1. Cu4Zn2Sc2S7 (space group #160), element: Cu, temperature: 600, vacancies: 0: PET-OMAD, by classical dynamics activation energy for Cu diffusion in the perfect crystal from MD with a universal potential 0.24 eV
2. (1 0 1)-oriented dinickel germanide surface (space group #62), non-spin-polarized: r2SCAN surface energy σ 1.54 J/m^2
3. LiMg8ScO10 (space group #65): r2SCAN net magnetization 0.00 μB per atom
4. (0 0 1)-oriented BaRh2B2 surface (space group #139): r2SCAN+rVV10 surface energy σ 1.06 J/m^2
5. homoepitaxial growth of Ag on Ag(100) at 345 K with a flux of 100 ML s⁻¹: PBE barriers and bonds in kinetic Monte Carlo log₁₀ of the island density N in cm⁻² 12.95, uncovered fraction of the seed surface after depositing 1 ML 9.58 %
6. Pb2O(SeO4) (space group C2/m): HSE06 calculated E_g 3.67 eV
7. NiSi2 (space group Pnnm): r2SCAN net magnetization 0.00 μB per atom
8. ZrTiC (space group #216): r2SCAN formation energy -0.70 eV per atom